Simulation summary

We ran HSE06 on rhombohedral CaTlSCl (R3m) and found that its calculated band gap is 3.29 eV.
When trigonal RbLiHfF6 (P312) is calculated with GGA-PBEsol (remark: without LO-TO splitting), the highest optical phonon frequency at Γ is 578 cm⁻¹.
When tetragonal Pt8Pd2ZnHg (I4/mmm) (with the lattice vectors of Pt8Ni2ZnHg) is calculated with PBEsol+DMFT, the highest long-lived on-site d-electron moment in the paramagnetic (PM) phase is 0.109 Bohr magnetons, the instantaneous d-shell moment (maximum over sites) is 0.782 Bohr magnetons and the mass enhancement m*/m is 1.039.
We ran GGA-PBEsol on rhombohedral BaLa2Ru (R3m) and found that its mean atomic volume is 36.3 Å³/atom.